First-principles data

crystal; system; theory; remark; result
(2×2)-O/Ru(0001) (0.25 ML, hcp hollow); "surface Ru atom (bonded to 9 Ru, and to I of the adsorbate; 1.2 Å below the adsorbate-free surface's top heavy atom; one of 3 alike) beside reacted SiH2I2 (split into HISi (on O and Ru), H (on Ru) and I (on Ru)), coverage 0.99 per nm²"; r2SCAN ΔSCF on r2SCAN+rVV10 geometries; "its lab check passed, but had no case like this; other products may be lower"; "Ru 3d5/2 XPS peak position on a Fermi-referenced binding-energy scale calibrated with one measured line 279.66 eV; XPS chemical shift of Ru 3d5/2 from the substrate component -0.34 eV; initial-state term of ΔEB(Ru 3d5/2) relative to the substrate line -0.30 eV; Ru 3d5/2 core-level shift from the substrate line (final-state part only) -0.04 eV"
clean RuAl(110); "surface Ru atom (bonded to 6 Al and 4 Ru, and to Ti of the adsorbate; 0.1 Å below the adsorbate-free surface's top heavy atom) beside intact adsorbed Ti(OMe)4, coverage 1.00 per nm²"; RPBE ΔSCF on r2SCAN+rVV10 geometries; "its lab check passed, but had no case like this; its calibration, in a metal, may not carry over"; Ru 3d5/2 XPS peak position on a Fermi-referenced binding-energy scale calibrated with one measured line 278.84 eV